DFT results

r²SCAN+rVV10 shifted to the HSE06 gap run on Fr₄AmO₄ [C2/m, No. 12] finished: refractive index at long wavelengths = 2.07, electronic permittivity = 4.30, refractive index at 589 nm = 2.14, birefringence at long wavelengths = 0.094, birefringence at 589 nm = 0.205, onset of direct absorption at 1 per μm = 1.77 eV
r²SCAN shifted to the HSE06 gap + SOC run on K₂UO₂Se₂ [C2/m, No. 12] finished: refractive index at long wavelengths = 2.17, electronic permittivity = 4.72, refractive index at 589 nm = 2.65, birefringence at long wavelengths = 0.478, birefringence at 589 nm = 1.185, onset of direct absorption at 1 per μm = 2.02 eV
r²SCAN shifted to the HSE06 gap + SOC run on CsKAu2 [Amm2] finished: refractive index at long wavelengths = 3.28, electronic permittivity = 10.8, refractive index at 589 nm = 2.82, birefringence at long wavelengths = 1.198, birefringence at 589 nm = 0.650, onset of direct absorption at 1 per μm = 0.40 eV
r²SCAN+rVV10 shifted to the HSE06 gap run on AuIrTe₂ [R3̄m, No. 166] finished: refractive index at long wavelengths = 3.38, electronic permittivity = 11.4, refractive index at 589 nm = 4.61, birefringence at long wavelengths = 0.307, birefringence at 589 nm = 0.881, onset of direct absorption at 1 per μm = 1.94 eV